barium zinc pyrophosphate (P$\bar{1}$)
functional: RPBE
static dielectric constant κ: 11